When VSi$_{2}$O$_{6}$ (No. 15) is calculated with r²SCAN+U, the effective mass of electrons is 7.10 m_e.

When CaB$_{2}$S$_{4}$ (No. 9) is calculated with r²SCAN, the effective mass of electrons is 1.20 m_e.

We ran r²SCAN on LiTlP$_{2}$O$_{7}$ (No. 4) and found that its effective mass of electrons is 0.78 m_e.

We ran r²SCAN on Mg$_{2}$O(SO$_{4}$) (No. 12) and found that its effective mass of electrons is 0.51 m_e.